First-principles data

Crystal	Symmetry	Theory	Electrons per atom (filled shells, La 5d)	Band centre from the Fermi level (filled shells, La 5d) [eV]	Electrons per atom (filled shells, La 4f)	Band centre from the Fermi level (filled shells, La 4f) [eV]	Electrons per atom (filled shells, Au 5d)	Band centre from the Fermi level (filled shells, Au 5d) [eV]
LaAuSi	#71	r²SCAN	2.1	-2.59	0.2	-2.04	9.5	-5.23